First-principles data

Task: estimate the ωB97M-V/SMD//B3LYP-D4 result for the transition state in the aqueous oxidation of the Si-Si bond of SiH2(SiH3)-SiH3 (a cluster model of silicon) by H2O2 with H3O⁺ (3 further explicit waters, etchant at 1 mol/L, its parts already together, one-step oxidation; at this point: 2 Si-O bonds form, Si-Si breaks, O-O breaks and 2 H transfers) (remark: probably too high, as this functional overestimates saddles with a long O-O bond).
Answer: Si-Si Wiberg bond order (bond to the leaving group) 0.72, intrinsic atomic orbital charge on the central Si 0.24 e, intrinsic atomic orbital charge on the leaving Si 0.58 e and Si-O Wiberg bond order (forming bond) 0.17

Task: estimate the ωB97M-V/SMD//B3LYP-D4 result for the first transition state in the aqueous oxidation of the Si-Si bond of Si(OH)3-SiH3 (a cluster model of silicon) by H2O2 (3 further explicit waters, etchant at 1 mol/L, multistep oxidation; at this point: Si-O forms and H transfer).
Answer: Si-Si Wiberg bond order (bond to the leaving group) 0.88, intrinsic atomic orbital charge on the central Si 1.51 e, intrinsic atomic orbital charge on the leaving Si 0.27 e and Si-O Wiberg bond order (forming bond) 0.36

Q: What does ωB97M-V/SMD//B3LYP-D4 give for the second transition state in the aqueous cleavage of the Si-Si bond of Si(OH)-Si under the dimer of a nine-atom cage cut from Si(100) and capped with H (a cluster model of silicon) by HF2⁻ (3 further explicit waters, etchant at 1 mol/L, associative path; at this point: Si-Si breaks)?
A: The Si-Si Wiberg bond order (bond to the leaving group) is 0.16, the intrinsic atomic orbital charge on the central Si is 1.10 e and the intrinsic atomic orbital charge on the leaving Si is -0.31 e.

Task: estimate the ωB97M-V/SMD//B3LYP-D4 result for the second transition state in the aqueous cleavage of the Si-Si bond of Si(SiH3)(SnH3)(OH)-SiH3 (a cluster model of SiGeSn) by HF2⁻ (3 further explicit waters, etchant at 1 mol/L, associative path; at this point: Si-Si breaks and 2 H transfers).
Answer: Si-Si Wiberg bond order (bond to the leaving group) 0.31, intrinsic atomic orbital charge on the central Si 0.92 e and intrinsic atomic orbital charge on the leaving Si -0.19 e

Q: What does ωB97M-V/SMD//B3LYP-D4 give for the intermediate in the aqueous oxidation of the Si-Si bond of SiH(OSiH3)2-SiH3 (a cluster model of silicon's native oxide) by HO2⁻ (3 further explicit waters, etchant at 1 mol/L, multistep oxidation; at this point: adduct)?
A: The Si-Si Wiberg bond order (bond to the leaving group) is 0.86, the intrinsic atomic orbital charge on the central Si is 1.23 e and the intrinsic atomic orbital charge on the leaving Si is 0.29 e.

Task: estimate the ωB97M-V/SMD//B3LYP-D4 result for the first intermediate in the aqueous cleavage of the Si-Si bond of SiH(GeH3)(SiH3)-SiH3 (a cluster model of SiGe) by OH⁻ (3 further explicit waters, etchant at 1 mol/L, associative path; at this point: adduct).
Answer: Si-Si Wiberg bond order (bond to the leaving group) 0.98, intrinsic atomic orbital charge on the central Si 0.51 e, intrinsic atomic orbital charge on the leaving Si 0.35 e and Si-O Wiberg bond order (new bond) 0.51

Task: estimate the ωB97M-V/SMD//B3LYP-D4 result for the first transition state in the aqueous cleavage of the Si-Si bond of Si(OH)3-SiH3 (a cluster model of silicon) by water (helped by HF) (3 further explicit waters, etchant at 1 mol/L, associative path; at this point: Si-O forms).
Answer: Si-Si Wiberg bond order (bond to the leaving group) 0.91, intrinsic atomic orbital charge on the central Si 1.51 e, intrinsic atomic orbital charge on the leaving Si 0.34 e and Si-O Wiberg bond order (forming bond) 0.18

Q: What does ωB97M-V/SMD//B3LYP-D4 give for the first transition state in the aqueous oxidation of the Si-Si bond of SiH3-SiH3 (a cluster model of silicon) by H2O2 with NH3 (3 further explicit waters, etchant at 1 mol/L, its parts already together, multistep oxidation; at this point: Si-O forms)?
A: The Si-Si Wiberg bond order (bond to the leaving group) is 0.99, the intrinsic atomic orbital charge on the central Si is 0.47 e, the intrinsic atomic orbital charge on the leaving Si is 0.36 e and the Si-O Wiberg bond order (forming bond) is 0.23.

Q: What does ωB97M-V/SMD//B3LYP-D4 give for the second transition state in the aqueous cleavage of the Si-Si bond of Si(GeH3)2(OH)-SiH3 (a cluster model of SiGe) by HF (3 further explicit waters, etchant at 1 mol/L, associative path; at this point: Si-Si breaks and 2 H transfers)?
A: The Si-Si Wiberg bond order (bond to the leaving group) is 0.11, the intrinsic atomic orbital charge on the central Si is 1.15 e and the intrinsic atomic orbital charge on the leaving Si is -0.26 e.

Task: estimate the ωB97M-V/SMD//B3LYP-D4 result for the first transition state in the aqueous cleavage of the Si-Si bond of SiF-Si at a corner of a ten-atom cage cut from silicon and capped with H, as on a (111) face (a cluster model of silicon) by OH⁻ (3 further explicit waters, etchant at 1 mol/L, associative path; at this point: Si-O forms).
Answer: Si-Si Wiberg bond order (bond to the leaving group) 0.96, intrinsic atomic orbital charge on the central Si 0.61 e, intrinsic atomic orbital charge on the leaving Si 0.21 e and Si-O Wiberg bond order (forming bond) 0.06

Task: estimate the ωB97M-V/SMD//B3LYP-D4 result for the second transition state in the aqueous oxidation of the Si-Si bond of Si(OH)-Si at a corner of a ten-atom cage cut from silicon and capped with H, as on a (111) face (a cluster model of silicon) by HO2⁻ (3 further explicit waters, etchant at 1 mol/L, multistep oxidation; at this point: Si-O forms, Si-Si breaks, O-O breaks and H transfer).
Answer: Si-Si Wiberg bond order (bond to the leaving group) 0.60, intrinsic atomic orbital charge on the central Si 0.85 e and intrinsic atomic orbital charge on the leaving Si 0.10 e

Task: estimate the ωB97M-V/SMD//B3LYP-D4 result for the second intermediate in the aqueous cleavage of the Si-Si bond of SiH2(OH)-Si(OH)3 (a cluster model of silicon) by HF2⁻ (3 further explicit waters, etchant at 1 mol/L, associative path; at this point: adduct).
Answer: Si-Si Wiberg bond order (bond to the leaving group) 0.76, intrinsic atomic orbital charge on the central Si 1.06 e and intrinsic atomic orbital charge on the leaving Si 1.30 e

Task: estimate the ωB97M-V/SMD//B3LYP-D4 result for the first intermediate in the aqueous cleavage of the Si-Si bond of SiHF-Si on an edge of a ten-atom cage cut from silicon and capped with H, as on a (100) face (a cluster model of silicon) by OH⁻ (3 further explicit waters, etchant at 1 mol/L, associative path; at this point: adduct).
Answer: Si-Si Wiberg bond order (bond to the leaving group) 0.89, intrinsic atomic orbital charge on the central Si 0.96 e, intrinsic atomic orbital charge on the leaving Si -0.04 e and Si-O Wiberg bond order (new bond) 0.67

Q: What does ωB97M-V/SMD//B3LYP-D4 give for the second transition state in the aqueous cleavage of the Si-Si bond of SiH2F-SiH3 (a cluster model of silicon) by HF2⁻ (3 further explicit waters, etchant at 1 mol/L, associative path; at this point: Si-Si breaks)?
A: The Si-Si Wiberg bond order (bond to the leaving group) is 0.29, the intrinsic atomic orbital charge on the central Si is 1.40 e and the intrinsic atomic orbital charge on the leaving Si is -0.22 e.

Task: estimate the ωB97M-V/SMD//B3LYP-D4 result for the second transition state in the aqueous cleavage of the Si-Si bond of SiHF-Si on an edge of a ten-atom cage cut from silicon and capped with H, as on a (100) face (a cluster model of silicon) by water (3 further explicit waters, in pure water, associative path; at this point: Si-Si breaks).
Answer: Si-Si Wiberg bond order (bond to the leaving group) 0.09, intrinsic atomic orbital charge on the central Si 1.28 e and intrinsic atomic orbital charge on the leaving Si -0.41 e

Q: What does ωB97M-V/SMD//B3LYP-D4 give for the first transition state in the aqueous oxidation of the Si-Si bond of SiH2(OH)-SiH2SiH3 (a cluster model of silicon) by peracetic acid (3 further explicit waters, etchant at 1 mol/L, multistep oxidation; at this point: Si-O forms and 3 H transfers)?
A: The Si-Si Wiberg bond order (bond to the leaving group) is 0.94, the intrinsic atomic orbital charge on the central Si is 0.89 e, the intrinsic atomic orbital charge on the leaving Si is 0.15 e and the Si-O Wiberg bond order (forming bond) is 0.28.